{"compound": "cubic perovskite SrTiO3", "system": "hafnium-for-titanium substitution (HfTi), 1 in 8", "method": "DFT (LDA)", "a-axis lattice constant [Å]": 3.889, "doped-site bond distance d_avg, averaged over the 6 nearest neighbours [Å]": 2.004, "volume change per atom [%]": 2.146}
{"compound": "TiOBr", "space_group": "No. 59", "system": "atomically thin sheet, 1 layer", "method": "vdW-DF-cx", "remark": "doubtful: it includes the strain energy of another functional's geometry", "formation energy [eV atom⁻¹]": -2.44}
{"compound": "indium aluminum nitride (InAl2N3)", "space_group": "No. 156", "system": "neutral aluminum vacancy (VAl) (site 4 of 4), 48-atom cell", "method": "DFT-r2SCAN", "remark": "doubtful: the moment doesn't fit the electron count, so bands are partly filled on this k-mesh", "net spin magnetisation per cell [Bohr magnetons]": 2.281, "maximum spin magnetic moment on a single atom [Bohr magnetons]": 0.439}
{"compound": "In4AlP3Sb2(11-20)", "space_group": "No. 160", "system": "4.3 Å film", "method": "DFT-PBEsol", "ionisation energy [eV]": 5.24}